DFT results

[GGA-PBE] Mg3ZnO4 (space group P-6m2), neutral Zn interstitial, 32-atom cell: largest atomic shift in the host crystal = 1.624 Å
[GGA-PBE] diamond cubic Si (space group Fd-3m), neutral O interstitial, 32-atom cell: largest atomic shift in the host crystal = 0.414 Å